compound  symmetry  system  functional  remark  result
Ba3Lu2O7  I4/mmm, No. 139  +2% isotropic strain within the (110) plane  GGA-PBEsol  -  density of states within about 0.4 eV of the Fermi energy 0.940 states/eV per atom; strain energy per atom 7.442 meV/atom; average in-plane stress (σxx + σyy)/2 (tensile > 0) 3.388 GPa
MgHg2ZnTe4  P3m1, No. 156  -  HSE  -  volume 33 A^3/atom
ordered Mg0.5Hg0.5S  R-3m, No. 166  -  SevenNet-0 (machine-learned potential)  -  ΔHf -0.7 eV/atom
Au2CuAl  Cmmm, No. 65  -  r²SCAN  -  volume 15 A^3/atom
NaBiO2  C2/c  -  r²SCAN  without LO-TO splitting  ω_max(Γ) 494 cm-1
Fe2Al  P-3m1, No. 164  -  HSE  -  density of states within about 0.4 eV of the Fermi energy 0.285 states/eV per atom; spin polarization near EF -11.28 %; maximum spin magnetic moment on a single atom 2.884 μ_B
GaAl2N2P  P3m1, No. 156  -  GGA-PBEsol  -  electrical resistivity at 300 K 43 μΩ-cm
FePdPt2  P4/mmm, No. 123  -0.75% [110] uniaxial strain  PBEsol+DMFT  -  highest long-lived on-site d-electron moment in the paramagnetic (PM) phase 2.930 μ_B; maximum instantaneous local moment of a d shell 3.062 μ_B
VB2F8  C2/m, No. 12  -  r2SCAN+D3(BJ)  -  a 9.455 angstrom; b lattice parameter 5.873 angstrom; lattice parameter c 4.796 angstrom; mass density 2.861 g/cc; mean distance to the closest neighbouring atom 1.455 angstrom; conventional unit-cell parameter β 101.8 °
NaCd2InSe2S2  Fmm2, No. 42  -  HLE16  -  average high-frequency dielectric constant 4.287; long-wavelength index of refraction (isotropic average) 2.070
GeS2 (germanium disulfide)  P42/nmc, No. 137  shear strain of +2.4% between the [100] and [001] directions  PBEsol on HSE06 bands+SOC  -  isotropic average of the electron mobility at T = 300 K 293.8 cm²/(V s)
TlSbTeO6  P312, No. 149  -1% isotropic strain within the (0001) plane  GGA-PBEsol  without LO-TO splitting  ω_max(Γ) 657 cm-1
Ba3PbSbSe2Br  Immm, No. 71  -  PET-OMAD-S (machine-learned potential)  doubtful: the cell and its end members may not have kept one structure  Ba4SbSe2Br–Pb4SbSe2Br mixing energy (I4/mmm endmembers as reference) 0.184 meV/atom
Zr2RhZn  Fm-3m, No. 225  -  optPBE-vdW  -  lowest zone-center optical phonon frequency (negative if imaginary) 70.94 cm-1
WPt  Amm2  -  GGA-PBEsol  -  θD from elastic constants 359.9 K
ScZr4Mg  Cmmm, No. 65  -  r2SCAN+rVV10  -  ΔHf 0.0 eV/atom
Si2CGe  P-4m2, No. 115  under 2.5 GPa pressure  r²SCAN  -  volume 15 A^3/atom
Sr2F2ClBr  P4mm  on the lattice of Ba2F2ClBr  M11  -  calculated E_gap 11.0 eV
Ge4SF6  R3, No. 146  -  DFT-LDA  -  ΔHf -1.8 eV/atom
Cs3HF2  P-3m1, No. 164  -  GGA-PBEsol  -  volume 28 A^3/atom
Ta2HfC2Si  I4mm, No. 107  -  vdW-DF3-opt2  -  volume 14 A^3/atom
Cd3MgS2Se2  R3m  -  r²SCAN  -  volume 26 A^3/atom
Ca3GaO  Pm-3m, No. 221  -  r²SCAN  -  volume 22 A^3/atom
VWAuPt  Pmmm  -  r²SCAN  -  density of states within about 0.2 eV of the Fermi energy 0.844 states/eV per atom; Fermi velocity averaged over the Fermi surface 3.448 10⁵ m/s; direction-averaged ωp 5.070 eV; orientation-averaged ρλ product 8.696 10⁻¹⁶ Ω m²
Ba2MgS2Cl2  I4/mmm, No. 139  -  WC  -  calculated E_gap 2.5 eV
CdHg2Zn2Te5  R3m, No. 160  -  GGA-PBEsol  -  lowest zone-center optical phonon frequency (negative if imaginary) 18.26 cm-1
In2GaAlSb4  Cm, No. 8  -  PET-OMAD-S (machine-learned potential)  -  volume 32 A^3/atom
CuGa3P2Se2  P-4m2  -  r²SCAN  -  θD from elastic constants 353.4 K
CsLiMgS2  I-4m2  -  PET-OMAD-S (machine-learned potential)  -  volume 24 A^3/atom
La4Te3SeS3  C2  -  GGA-PBEsol  -  lowest zone-center optical phonon frequency (negative if imaginary) -26.88 cm-1; average high-frequency dielectric constant 7.859; long-wavelength index of refraction (isotropic average) 2.804
Y4NS3  I4/mmm, No. 139  -  r2SCAN+SOC  -  ΔHf -2.1 eV/atom
2H-WS2  P63/mmc  +2.25% uniaxial strain along [11-20], other dimensions held  vdW-DF-cx  -  strain energy per atom 6.551 meV/atom; uniaxial stress (tension positive) 5.141 GPa